DFT results

When Nb3WO6 (R3) is calculated with r²SCAN, the computed band gap is 0.0 eV.

When Ti2CN4 (P-3m1) is calculated with HLE17, the computed band gap is 1.0 eV.

When LaMnNbO6 (P312, no. 149) is calculated with HSE, the computed band gap is 4.0 eV.

We ran MS1 on Ta2TiW (P4/mmm, no. 123) (at the lattice parameters of TiTa2Cr) and found that its computed band gap is 0.0 eV.

We ran rev-vdW-DF2 on BaIn2Se2Te2 (C2, no. 5) and found that its computed band gap is 1.4 eV.

We ran B3LYP on CdPRb (P6_3/mmc, no. 194) (at the lattice parameters of KCdP) and found that its computed band gap is 1.4 eV.

When CdRh5 (P4/mmm, no. 123) is calculated with WC, the computed band gap is 0.0 eV.

We ran r²SCAN on Ga4Ti2Zr (I4/mmm, no. 139) and found that its computed band gap is 0.0 eV.